Simulation summary

We ran rev-vdW-DF2 on CH$_{3}$NCH$_{2}$ on the Si-terminated PtSi(011) surface (axes b < a < c) (remark: this method missed its lab check on binding energies) and found that its adsorption free energy in the harmonic approximation at 200 °C and 10 Pa is -0.63 eV, its adsorption free energy in the harmonic approximation at 300 °C and 10 Pa is -0.37 eV and its adsorption free energy in the harmonic approximation at 400 °C and 10 Pa is -0.10 eV.

When the adsorption system BH$_{2}$OC(CF$_{3}$)(CHC(CF$_{3}$)(O)) on rhodium (111) is calculated with r2SCAN+rVV10//rev-vdW-DF2 (remark: the same calculation in rev-vdW-DF2 missed its lab check on binding energies; a bond is so stretched that an adsorbate may be little more than its pieces; some starts fell apart, so it may be short-lived; the slab's lower magnetic state isn't used), the adsorption free energy in the harmonic approximation at 200 °C and 10 Pa is -1.85 eV, the adsorption free energy in the harmonic approximation at 300 °C and 10 Pa is -1.55 eV and the adsorption free energy in the harmonic approximation at 400 °C and 10 Pa is -1.26 eV.